r2SCAN+rVV10 run on La2O2Cl (space group I4/mmm, tetragonal) finished: formation enthalpy = -3.36 eV/atom
r²SCAN run on AlCd2SbO6 (space group P2_1/c, monoclinic) finished: formation enthalpy = -1.91 eV/atom
PBE run on SnPt2Y2 (space group P4/mbm, tetragonal) finished: formation enthalpy = -1.13 eV/atom
r²SCAN run on Ni3Mg5Sb (space group C2, monoclinic) finished: formation enthalpy = -0.20 eV/atom
HSE06 run on wurtzite indium(III) phosphide finished: formation enthalpy = -0.33 eV/atom [measured: InP (F-43m): formation enthalpy -88.7 kJ/mol (298 K)]
r2SCAN+U run on Fe2Gd2SrO7 (space group I4/mmm, tetragonal) finished: formation enthalpy = -2.85 eV/atom
r2SCAN+U run on NaMnVF6 (space group P42nm) finished: formation enthalpy = -3.10 eV/atom
r²SCAN run on VCoRb2Cl6 (space group Pnnm, orthorhombic) finished: formation enthalpy = -1.79 eV/atom